Simulation summary

RuNiAl2 in P21 by GGA-PBE => mean distance from the Al site to its 13 nearest neighbours 2.726 Å